Q: What does HSE06 give for AgCNO (Cmcm)?
A: The theoretical smallest direct band-gap energy E_g,dir is 3.71 eV.

Q: What does r²SCAN+rVV10, for the best-conducting or the mean polarisation give for Ni₂Bi₃ (R3̄c)?
A: The lowest plasmon resonance energy (max-conductivity or avg. polarization) is 15.85 eV.

Q: What does perturbation theory (r²SCAN) give for Hf₂ZrN₄ (C2/m) (temperature: 600, bands: hse06, carriers: electrons, doping: 19)?
A: The electronic dielectric constant supplied to AMSET is 8.8.

Task: estimate the r²SCAN result for BaLaRh₄ (F4̄3m).
Answer: E_form -0.4 eV atom⁻¹

Q: What does r²SCAN give for the (101) surface of defect chalcopyrite HgIn₂Te₄ (I4̄)?
A: The surface energy per unit area is 0.3 J m-2.

Q: What does Boltzmann equation in r²SCAN, with Zn's mass set to 24.3 give for alpha-Zn₃V₂O₈ (temperature: 300, mass of: Zn, mass: 24.3)?
A: The share of κ_lat due to interband phonon tunnelling at room temperature (r2SCAN, Boltzmann equation, mass substitution on one element) is 16.74 %, the 4-phonon to total scattering rate ratio τ_4ph⁻¹/τ_tot⁻¹ for heat-carrying modes with one element's mass rescaled (phonon BTE, r2SCAN, 300 K) is 8.3 %, the phonon mean free path at 50% cumulative lattice thermal conductivity at room temperature (BTE, r2SCAN, one element's mass changed) is 23.8 nm, the r2SCAN phonon thermal conductivity in the a direction at room temperature from Boltzmann transport theory with one element's mass artificially altered is 3.89 W/m-K, the phonon thermal conductivity along the b axis at room temperature from r²SCAN Boltzmann transport calculations with the mass of one atomic species modified is 3.91 W/m-K and the r²SCAN Boltzmann transport lattice thermal conductivity κ_lat along c at room temperature with an artificial mass for one element is 5.37 W/m-K.

Q: What does HSEsol give for ordered Mg₀.₂₅Zn₀.₇₅Se (I4̄2m)?
A: The static k value is 8.

Task: estimate the HSE06 result for KLi₂As (Pmmn).
Answer: theoretical VBM–CBM gap 1.4 eV